According to HSE06+D3(BJ), TaWS4 [Pmmn, #59] (remark: doubtful: it includes the strain energy of another functional's geometry) has a formation energy of -1.1 eV per atom.
According to HISS, NaTaN2(110) surface [I-42d, #122] (3.8 Å film) has an ionization energy of 4.8 eV.
At the PBEsol level, the (110) surface of Ti5Pd [P4/mmm] (4.1 Å film) shows a density of states within about 0.2 eV of the Fermi level of 1.250 states/eV per atom.
At the PBEsol level, a Cu_Ti center in ilmenite magnesium metatitanate (7.14% Cu) shows a net spin moment of the cell of 1 μB and a largest spin moment on one atom of 0.428 μB.
According to PBEsol, GdFeO3-type bismuth manganese trioxide has a density of states within about 0.4 eV of the Fermi level of 0.189 states/eV per atom, a spin polarisation near the Fermi level of 55.48 % and a largest spin moment on one atom of 3.414 μB. When BiMnO3 (monoclinic perovskite, C2) is measured, the ordered moment is 3.2 μB (for Mn, 20 K, neutron powder diffraction).
According to r²SCAN, a Va_F^0 center in rhodium(III) fluoride [Fd-3m, #227] (32-atom cell, F-rich) has a formation energy of 4.3 eV.
At the r²SCAN level, Fe4CoGe2 [R-3m] shows a lattice constant a of 4.052 Å and a lattice constant c of 17.92 Å.
According to PBEsol, Sc5As4S [I4/m, #87] has a volume of 19 Å³ per atom.
At the r²SCAN level, ordered Ga0.25Al0.75Sb [I-42m, #121] shows a lattice constant a of 6.165 Å and a lattice constant c of 12.34 Å.
At the PBEsol level, CuIn3(010) surface [P21/m, #11] (3.9 Å film) (remark: doubtful) shows a density of states within about 0.2 eV of the Fermi level of 0.886 states/eV per atom.
At the r2SCAN+D3(BJ) level, a 2D form of WSSe [Pnma, #62] (2 layers) shows an electron affinity of 3.8 eV.
According to r²SCAN, Pt4CuAl7 [R3m, #160] has a density of states within about 0.4 eV of the Fermi level of 0.371 states/eV per atom.